- hexafluoroacetylacetone (enol) adsorbed on amorphous SiO2 with 4.1 OH per nm², molecularly adsorbed at 0.69 per nm²: HSE06-D3//r2SCAN+rVV10 (remark: the same calculation in r2SCAN+rVV10 missed its lab check; one small patch, and a learned potential made the glass; the surface is metastable, as it has a lower form) energy of adsorption, negative when adsorption is favorable -0.84 eV
- 3C-SiC (F-43m), Zr_Si defect, defect conc. 1E20/cm³, charge 0: r2SCAN + T-matrix and Boltzmann transport (remark: this method missed its lab check; may not be converged in the phonon mesh) κL (300 K, defect mass perturbation only) 237 W m-1 K-1, κL (300 K, defect IFC perturbation only) 281 W m-1 K-1
- InGaZnO4 (P2/m), Al on Zn's site next to a vacancy of In, Ga and Zn ordered in rows, charge -1, spin 1/2, on the In site with 6 O at a mean 2.19 Å, about Cs symmetry, nucleus: Ga with 5 O at 1.87 to 2.17 Å, 3.7 Å from the atom with the most spin, mean of 2 alike: DD-PBE0 on HSE06 geometries (remark: the isotropic part lacks core polarization) gallium-69 contact hyperfine constant -2.79 MHz, Ga-69 dipolar hyperfine constant A_dip (A∥ = A_iso + 2A_dip) 0.38 MHz
- amorphous MgAl2O4, reaction Al-O + H2O → Al-OH + H-O of one molecule with one Al-O bond, at one 1.91 Å bond picked as typical, with the attacked Al bonded to 6 O, and the leaving O to 3 Al and 1 Mg at angles of 91°, 95° and 166° to the bond: rev-vdW-DF2 on r2SCAN+rVV10 geometries (remark: barely checked against measurements; a learned potential made the glass; other bonds change too; probably about 0.2 eV too low, to judge by coupled cluster on molecules; the search is unsure in glasses with a metal) TS energy (relative to the isolated molecule and bare glass) 2.19 eV
- polar orthorhombic ZrO2 whose cation sites are 3.12% Al and 3.12% Y, with 1.56% of the O sites vacant to compensate, fully relaxed Zr30AlYO63 supercell, one special quasi-random structure: GGA-PBEsol (remark: not checked against measurements) a-axis lattice constant 5.260 Å, b-axis lattice parameter 5.059 Å, unit-cell parameter c 5.088 Å
- gas-phase dissociative ionization e⁻ + GeF(dmamp) → GeF⁺ + dmamp + 2 e⁻, dmamp: 1-dimethylamino-2-methyl-2-propoxo: r2SCAN-D4//ωB97X-D3(BJ) (remark: not checked against measurements) thermochemical reaction threshold ΔE(0 K) 12.08 eV
- vacancy of oxygen at the 180-degree domain wall on (100) in polar orthorhombic (Pca21) HfO2, with the tetragonal pattern reversed and the polar layers in register, charge +1, defect at (0.25, 0.75, 0.25) of the non-polar parent's cell, 3-fold O site, one defect per 51 Å² of wall: r2SCAN on r2SCAN+rVV10 geometries (remark: not checked against measurements; uncorrected for its images' field, which can attract the wall) absolute energy difference between the two domains 0.001 eV
- Mn-substituted polar orthorhombic Hf0.5Zr0.5O2 with Mn on 3.12% of cation sites and 1.56% of the O sites vacant to compensate it, no applied stress, one quasirandom Zr16Hf15MnO63 supercell, single-domain homogeneous reversal by way of the T phase (P4_2/nmc): r2SCAN+rVV10 cell volume per cation at the saddle point 33.54 Å3, calculated VBM–CBM gap (at the transition state) 2.42 eV
- Mo (Im-3m), Sc solute substituting for Mo at the 71° mixed dislocation with Burgers vector 1/2⟨111⟩, 1/2⟨111⟩(110) slip system, dislocation line along ⟨111⟩, one defect every 8.1 Å along the dislocation: GGA-PBEsol (remark: the same calculation in r2SCAN missed its lab check in other metals) segregation energy to the dislocation, sign chosen so that positive means attraction 0.61 eV
- amorphous indium gallium zinc oxide with an atomic ratio of In:Ga:Zn = 4:2:3, Ga atom (bonded to 4 O; 3.82 Å from the defect) at interstitial H (charge +1; as a hydroxyl; nearest metals Ga at 2.4 Å, Zn at 2.5 Å, In at 2.5 Å, Zn at 2.7 Å and In at 2.7 Å): LAK on r2SCAN geometries (remark: such values missed their lab check; a learned potential made the glass) ⁷¹Ga QCC (C_Q) 17.5 MHz
- the aqueous cleavage of the Hf-O bond of Hf(OH)3-OTi(OH)3 (a cluster model of doped or mixed HfO2) by HCl, 3 further explicit waters, etchant at 1 mol/L, its parts already together, a path on which the metal first binds the new group: ωB97M-V/SMD//B3LYP-D4 (remark: this method missed its lab check; the change with temperature is unreliable; the metal has fewer neighbors than in many solids, so may react far more easily than its film; the metal may hold too few waters; ωB97M-V's barriers on metals are below measured ones; forms with a further bridge, which can be much lower, were left out) activation free energy at 80 °C (largest rise from the reactants or any earlier minimum) 81.5 kJ/mol, decadic logarithm of the Eyring–Polanyi rate per bond in s⁻¹ at 80 °C with the pre-formed etchant complex at 1 mol dm⁻³ 0.8
- substrate-free HfO2 film with a thickness of 6 cation layers, cut parallel to the (001) plane of the polar Pca21 crystal, polar axis ∥ c, 1×2 cell (52 Å²), per cell: 2 OH⁻ added on the (+) face, as many H⁺ on the (−) face, 1 mid-film Hf replaced by Mg, 1 O vacancy: LDA on r2SCAN+rVV10 geometries (remark: not checked against measurements; the doped film is only metastable) solution energy (taking up rock-salt MgO and giving off monoclinic HfO2) 0.892 eV per Mg